DFT results

crystal & space group & case & functional & remark & result & experiment \\
\hline
B3Os6V & Cm, no. 8 & - & DFT (PBE) & - & max. atomic spin moment m_s 0.000 Bohr magnetons & - \\
Cl4PbSn & C2/m, no. 12 & - & WC & doubtful & harmonic average of the effective mass of holes over crystal directions 3.363 m_0 & - \\
SiTiV & R3m, no. 160 & - & PET-OMat-S (machine-learned potential) & - & frequency of the lowest Γ-point optical mode (negative values denote imaginary frequencies) 60.20 cm⁻¹ & - \\
NbO6SnSr2 & P4/mmm, no. 123 & - & DFT (PBEsol) & - & mean density of states in a window of roughly ±0.2 eV centred on E_F 0.323 states/eV per atom & - \\
AlGa7Pt4 & Amm2, no. 38 & - & DFT (PBEsol) & - & volume 17.3 Å3/atom & - \\
Al2As3Ga & Imm2, no. 44 & at p = 6 GPa & HSE06@PBE & - & calculated minimum direct energy gap 2.355 eV & - \\
GeSi & P3m1, no. 156 & +0.75% (0001) biaxial strain & Tersoff (force field) & - & volume 21.5 Å3/atom & - \\
In2Al4N5P & P3m1 & +0.5% biaxial strain in the (0001) plane & DFT (PBE) & - & mean density of states in a window of roughly ±0.4 eV centred on E_F 0.042 states/eV per atom & - \\
GeS2Sb2Te2 & - & ultrathin sheet, both in-plane lattice constants changed by -0.8% & rVV10 & doubtful & conduction band minimum below the vacuum level 5.52 eV & - \\
GaAlO3 & Cm & -1% biaxial strain in the (010) plane & DFT (PBE) & - & unit cell dimension a 12.06 Å; lattice parameter b 3.028 Å; lattice parameter c 5.735 Å; density 4.727 g cm⁻³; mean nearest-neighbour distance 1.834 Å; shortest O nearest-neighbour distance 1.781 Å & - \\
Ge3Si & R3m, no. 160 & -2.25% (0001) biaxial strain & DFT (PBEsol) & - & volume 21.2 Å3/atom & - \\
HfNbNi2 & P4/mmm, no. 123 & - & SevenNet-l3i5 (machine-learned potential) & - & volume 15.5 Å3/atom & - \\
As2B5P2Sb & Imm2, no. 44 & - & DFT (r2SCAN) & - & harmonic average of the effective mass of holes over crystal directions 0.245 m_0 & - \\
AlInN2 & P3m1, no. 156 & +1.5% (0001) biaxial strain & PBE0 & - & calculated electronic band gap 2.63 eV & Al0.5In0.5N (alloy, wurtzite, P63mc): optical gap 2.56 eV (film, sputtered on sapphire, degenerate n-type 10^20-10^21 cm-3, Burstein-Moss shifted) \\
Heusler TaRu2Al & Fm-3m & - & MS2 & - & volume 14.4 Å3/atom & - \\
Cu7O4Tl & P2/m, no. 10 & - & DFT (r2SCAN) & doubtful & harmonic average of the effective mass of holes over crystal directions 1.314 m_0 & - \\
AgB4Na7O10 & P1, no. 1 & - & PBE+D3(BJ) & doubtful & harmonic average of the effective mass of holes over crystal directions 8.440 m_0 & - \\
As2S3 (diarsenic trisulfide) & - & ultrathin sheet, constrained to the As2Se3 lattice & revPBE+D3 & - & ionization energy 5.74 eV & - \\
AsGa3P2 & P3m1, no. 156 & [11-20], [0001] shear strain component = +3% & DFT (PBEsol) & - & average electron effective mass 0.18 m_0 & - \\
O4Sn3Zn & P4mm, no. 99 & - & LAK & - & calculated electronic band gap 1.33 eV & - \\
cadmium gallium oxide spinel & - & - & MACE-MPA-0 (machine-learned potential) & - & volume 11.9 Å3/atom & - \\
Ba2Hf3O9Pb & P4/mmm, no. 123 & -0.75% (110) biaxial strain & DFT (PBE) & doubtful & harmonic average of the effective mass of holes over crystal directions 1.441 m_0 & - \\
CIn2KSb & P4mm, no. 99 & - & DFT (r2SCAN) & - & formation enthalpy 0.41 eV per atom & - \\
C4Si2TaZr5 & P-3m1, no. 164 & - & PET-OMat-S (machine-learned potential) & - & frequency of the lowest Γ-point optical mode (negative values denote imaginary frequencies) 55.70 cm⁻¹ & - \\
GaIn3Se2Te2 & - & ultrathin sheet & DFT (PBEsol) & - & harmonic average of the effective mass of holes over crystal directions 0.235 m_0 & - \\
CaIn2Si2 & P4mm, no. 99 & -1% (001) biaxial strain & WC & - & calculated electronic band gap 0.00 eV & - \\
cubic caesium germanium bromide & Pm-3m, no. 221 & - & SCAN & - & average electron effective mass 0.12 m_0 & - \\
orthorhombic magnesium silicon nitride & Pna21, no. 33 & -2% (100) biaxial strain & SevenNet-0+D3(BJ) (machine-learned potential) & - & volume 10.3 Å3/atom & - \\
NbSeTe & - & sheet, +1% biaxial strain in its plane & DFT (PBE) & - & calculated electronic band gap 0.00 eV & - \\
Fe2Si2Zr & I4/mmm, no. 139 & +2.4% (001) biaxial strain & DFT (r2SCAN) & - & mean density of states in a window of roughly ±0.2 eV centred on E_F 0.499 states/eV per atom & - \\
Al2InO6Sc & R3, no. 146 & -2% (10-10) biaxial strain & DFT (PBEsol) & - & E_strain 8.465 meV/atom; mean in-plane stress σ_∥ (positive = tensile) -6.548 GPa & - \\
S8TaW3 & Pmm2, no. 25 & -3% equibiaxial strain in (010), other strain components zero & r2SCAN+D3(BJ) & - & mean nearest-neighbour distance 2.394 Å; shortest S nearest-neighbour distance 2.392 Å; longest S–neighbour distance in the first coordination sphere 2.425 Å & - \\